Cl_O–V_O in baddeleyite (ZrO2) (charge +2, spin 1/2, on the O site with 3 Zr at a mean 2.09 Å and the O site with 3 Zr at a mean 2.09 Å, about C1 symmetry, nucleus: Zr with 6 O at 2.03 to 2.29 Å and 1 Cl at 2.55 Å, 6.07 Å from the atom with the most spin) was studied in HSE06 (remark: hardly checked against measurements for such a metal; much of the isotropic part may be the PAW potential's error; the isotropic part is numerically unsure by about 3 MHz; the orbital term is left out, and may be large; the isotropic part lacks core polarization), where its isotropic ⁹¹Zr hyperfine coupling a equals -11.9 MHz. Al_Hf–Y_Zr in HfZrO4 in Pc (polar orthorhombic phase, Hf and Zr in alternate (001) planes, charge -1, spin 1/2, about C1 symmetry, nucleus: Zr with 7 O at 2.00 to 2.31 Å, 3.2 Å from the atom with the most spin) was studied in PBEsol on HSE06 geometries (remark: this charge is never the stable one; the isotropic part is numerically unsure by about 3 MHz; the isotropic part lacks core polarization), where its isotropic ⁹¹Zr hyperfine coupling a equals 1.54 MHz.